Calculated properties

Crystal, Space group, Functional, Result
rhombohedral double perovskite La2NiMnO6, -, r2SCAN meta-GGA, G 70 GPa; Young's modulus of elasticity 187 GPa
monoclinic Ni3Mo2O8(TeO3), C2/m, "HSE06, on the structure from r2SCAN, of the electrons alone, at long wavelengths", refractive index (RI) 2.110; birefringence δ 0.120